First-principles data

| Formula | Symmetry | Method | Result |
|---|---|---|---|
| Y3Pt | Pnma | r²SCAN | states at Fermi level with spin-orbit coupling 0.96 per eV per atom; cohesive energy with spin-orbit coupling 5.10 eV/atom |
| Sc6Ni5Sn | Cmmm | r²SCAN | unscreened plasma energy of free electrons 4.32 eV; least unscreened plasma energy over polarisations 4.03 eV; lowest plasmon 13.74 eV; sunlight absorbed by an opaque piece 44 %; daylight through a 10 nm film 39 %; width of hyperbolic range 0.00 eV |
| CaLa2YRh | P4/mmm | r²SCAN | interband ε2 (3 eV) 8.3; interband ε2 (5 eV) 3.4 |
| V3TeI4Br3 | P1 | r2SCAN+U+rVV10 shifted to the HSE06 gap | refractive index at 589 nm (at 52° from a) 2.21; refractive index at 589 nm (at 49° from b) 2.70; refractive index at 589 nm (at 38° from c) 3.15 |
| LuAgPb | P-62m | HSE06 | calculated band gap 0.00 eV |
| Nb3VMn4 | P4/mmm | r²SCAN | magnetic moment 0.27 μB/atom |
| Sr2Ni3CuGe4 | P-4m2 | r²SCAN | electrons per atom (filled shells, Ge 4p) 3.3; band centre from the Fermi level (filled shells, Ge 4p) -2.94 eV |
| Li4PdSnO6 | C2 | r²SCAN | elastic constant (C11) 239 GPa; elastic constant (C12) 72.6 GPa; elastic constant (C13) 45.3 GPa; elastic constant (C22) 218 GPa; elastic constant (C23) 41.7 GPa; elastic constant (C33) 183 GPa |
| Sr2AlTaO6 | P4/mmm | r2SCAN + SOC | valence spin splitting 0.00 meV; valence spin splitting coefficient α 0.00 eV Å; conduction spin splitting 0.00 meV; conduction spin splitting coefficient α 0.00 eV Å |
| FeSn2F6 | P2_1/c | r2SCAN+U | Neel temperature 0.50 K; mean field temperature 0.88 K; Curie Weiss temperature -1.5 K; magnon bandwidth 0.15 meV; fastest magnon speed 0.089 km/s |
| TlMgNpBr6 | P-31c | r2SCAN+U | electrons per atom (filled shells, Tl 6s) 2.0; band centre from the valence band top (filled shells, Tl 6s) -4.13 eV; electrons per atom (filled shells, Tl 6p) 0.7; electrons per atom (filled shells, Np 6d) 1.7; electrons per atom (filled shells, Np 5f) 4.2; band centre from the valence band top (filled shells, Np 5f) -0.32 eV |
| Sc2Cu4Ga3 | Cmce | r²SCAN | formation energy -0.36 eV/atom |
| La2Rh3AuSb4 | P-4m2 | r²SCAN | electrons per atom (filled shells, Au 5d) 9.6; band centre from the Fermi level (filled shells, Au 5d) -5.32 eV; electrons per atom (filled shells, Sb 5s) 1.5; band centre from the Fermi level (filled shells, Sb 5s) -10.18 eV; electrons per atom (filled shells, Sb 5p) 3.3; band centre from the Fermi level (filled shells, Sb 5p) -3.81 eV |
| Rb2KRhCl6 | P-3m1 | r2SCAN+rVV10 shifted to the HSE06 gap | refractive index at long wavelengths 1.69; electronic permittivity 2.87; refractive index at 589 nm 1.73; birefringence at long wavelengths 0.000; birefringence at 589 nm 0.002; Abbe number 25 |
| Rb2AgPbF6 | Fm-3m | r²SCAN | absorption of a small sphere in water (400 to 700 nm) 1.1 μm²/μm³; absorption of a small sphere in water (700 to 1350 nm) 35 μm²/μm³ |
| Pa2ClF8 | C2/m | r²SCAN | nearest neighbours (Pa–F) 2.02 Å; nearest neighbours (Pa–Cl) 2.77 Å |